With r2SCAN, we obtain for Ta₄WGeB₂ in I4/mcm a shortest B–B bond length of 2.12 angstrom, a Ta–B nearest-neighbor distance of 2.41 angstrom, a W–B nearest-neighbor distance of 2.46 angstrom and a Ta–Ge nearest-neighbor distance of 2.65 angstrom.
With r2SCAN, we obtain for Ag₂V₂O₇ in Fdd2 a maximum sphere-projected spin moment of 0.39 μ_B, a mean spin splitting ⟨ΔE_s⟩ of the filled bands (topmost 1 eV) of 0.008 eV, an average spin splitting in the lowest 1 eV of unoccupied states of 0.010 eV and a relative energy of the lowest-lying non-altermagnetic spin structure (lowest altermagnet taken as zero) of 6.7 meV per magnetic atom.
Calculations on Y5Co2O12 in P1 with r2SCAN+U yield an electron effective mass m_n* (density of states) of 16 m₀, an effective density of states at the conduction band edge at room temperature of 1.6e+21 cm^-3, an energy offset of the next same-spin conduction band of 0.27 eV, a hole effective mass m_p* of 5.4 m₀, an effective hole mass for density of states calculations of 6.5 m₀ and a valence band effective density of states N_v at room temperature of 4.2e+20 cm^-3.
Calculations on K4BiH in Cmcm with HSE06 yield a theoretical band gap of 1.40 eV.
Calculations on BaPd2H4 in I41/a with r2SCAN yield a Ba-5d N(E_F) per eV per Ba atom of 0.57, a Pd-4d N(E_F) per eV per Pd atom of 0.22 and a H-1s N(E_F) per eV per H atom of 0.055.
Calculations on KSb₄F₁₃ in I-4 with r2SCAN yield a bandgap pressure coefficient α_P of -32.4 meV/GPa, a theoretical ∂E_g/∂(ln V) of 0.72 eV, a theoretical a_V (lowest direct gap) of 0.73 eV and a bulk modulus of elasticity of 22.1 GPa.
Calculations on Sn₃Sb in C222 with r2SCAN+rVV10 yield a shortest Sn–Sn bond length of 3.04 angstrom and a Sn–Sb nearest-neighbor distance of 3.07 angstrom.
With r2SCAN shifted to the HSE06 gap, we obtain for LaGdCu₂O₄ in P-3m1 a static index of refraction (electronic only) of 2.07, an optical permittivity ε_opt of 4.27, a refractive index at 589 nm of 2.15, an optical birefringence (λ → ∞) of 0.124, an optical birefringence at 589 nm of 0.159 and an Abbe no. of 16.
Calculations on FeRuAl2 in P4/mmm with r2SCAN+SOC yield a magneto-crystalline anisotropy energy density K_MCA of 1.58 MJ/m³ and a MAE of 0.51 meV per magnetic atom.
Calculations on TiIrPt₂ in P4/mmm with r2SCAN yield an imaginary part of the interband dielectric function at 3 eV of 34 and an imaginary part of the interband dielectric function at 5 eV of 7.2.
With r2SCAN shifted to the HSE06 gap, we obtain for RbPO₂F₂ in Pnma a real part of the refractive index for E ∥ a at 589 nm of 1.44, a refractive index at 589 nm for light polarized along b of 1.49 and a n_c(589 nm) of 1.45.
With r2SCAN+rVV10, we obtain for SrYbCd₂Bi₄ in I4mm an unscreened Drude plasma frequency ħω_p of 3.39 eV, a lowest bare plasma energy over all polarisations of 0.95 eV, a lowest plasmon frequency of 12.08 eV, a solar absorptance of an opaque sample of 46 %, a daylight transmittance of a 10 nm film of 22 % and a hyperbolic window width of 0.50 eV.
Calculations on KNbO3 in P4mm with r2SCAN yield a K 3p electron count per atom (filled states) of 6.0, an occupied K 3p band center relative to the valence band maximum of -11.29 eV, a Nb 4d electron count per atom (filled states) of 2.6, an occupied Nb 4d band center relative to the valence band maximum of -3.69 eV, an O 2p electron count per atom (filled states) of 4.9 and an occupied O 2p band center relative to the valence band maximum of -2.33 eV.
With r2SCAN, we obtain for MnNi₄Pt₅ in Pmmm a ρλ figure of merit along the worst transport axis of 13.0 ×10⁻¹⁶ Ω m² and a spin polarization P of the electric current of 32 %.
With r2SCAN+rVV10, we obtain for tetradymite-type Sb₂Te₂Se a V_zz(Se) of 3.98 ×10²¹ V/m² and a η of the EFG at Se of 0.00.
With r2SCAN, we obtain for Nb₆Mo₂Ga in P-3m1 a modulus of rigidity of 62.7 GPa, a tensile modulus of 170 GPa, a Poisson ratio of 0.35, a density of 8.84 g/cm3, a bulk modulus of elasticity of 194 GPa and a Ranganathan–Ostoja-Starzewski anisotropy index of 0.06.
Calculations on Cu₂FeCl₆ in Ima2 with r2SCAN+U+rVV10 yield a maximum sphere-projected spin moment of 3.89 μ_B and a relative energy of the lowest-lying non-altermagnetic spin structure (lowest altermagnet taken as zero) of -3.4 meV per magnetic atom.
With r2SCAN+rVV10, we obtain for CaSbSe₂F in P4/nmm an average atomic basin volume of calcium from Bader analysis of 12.8 Å3, an average atomic basin volume of antimony from Bader analysis of 22.7 Å3, an average atomic basin volume of selenium from Bader analysis of 31.8 Å3 and an average atomic basin volume of fluorine from Bader analysis of 13.1 Å3.
With r2SCAN shifted to the HSE06 gap, we obtain for CaPtF₆ in C2/m a static index of refraction (electronic only) of 1.53, an optical permittivity ε_opt of 2.34, a refractive index at 589 nm of 1.54, an optical birefringence (λ → ∞) of 0.005, an optical birefringence at 589 nm of 0.006 and an Abbe no. of 51.
With r2SCAN, we obtain for BaZnGa₂Al in I-4m2 a stiffness matrix element C11 of 104 GPa, a stiffness matrix element C12 of 21.4 GPa, a stiffness matrix element C13 of 40.9 GPa, a stiffness matrix element C33 of 86.2 GPa, a stiffness matrix element C44 of 52.6 GPa and a stiffness matrix element C66 of 37.2 GPa.
With r2SCAN, we obtain for Ba₃Pd₇Al₂ in R-3m a theoretical band gap of 0.00 eV.
Calculations on Co₂MnAl in P4/mmm with r2SCAN yield a local magnetic moment on Co of 0.76 μ_B, a local magnetic moment on Mn of 2.97 μ_B and a local magnetic moment on Al of -0.09 μ_B.
With r2SCAN, we obtain for the Mössbauer hyperfine parameters of 99Ru in La₃RuAg in Pnma a Ru isomer shift relative to Ru metal of 0.33 mm/s, a Mössbauer quadrupole coupling of ruthenium of -0.64 mm/s, a V_zz(Ru) of -8.29 ×10²¹ V/m² and a η of the EFG at Ru of 0.96.
Calculations on NiZn2Al in Pmmn with r2SCAN yield a Ni–Al nearest-neighbor distance of 2.51 angstrom and a shortest Zn–Zn bond length of 2.57 angstrom.